Re(0001) with a terrace O coverage of 1.0 nm⁻², etch step *Re + *O → ReO(g) (the Re is an adatom, and takes O from the terrace), 1.05 nm² surface cell; rev-vdW-DF2//r2SCAN+rVV10 (remark: not checked against measurements); ΔE_rxn before desorption of the products: 1.08 eV; reaction energy to the most stable adsorbed product state found: 0.82 eV
bare Ag(111), ordered monolayer of the phosphonic acid C12H11O3P (R-PO(OH)2 → RPO3H* + ½ H2, R = biphenyl-4-yl), 3.97 molecules per nm², 2 per cell; rev-vdW-DF2 (remark: this kind of calculation missed its lab check); monolayer thickness (top atom of the uncoated surface to top atom of the molecules, excluding H): 10.3 Å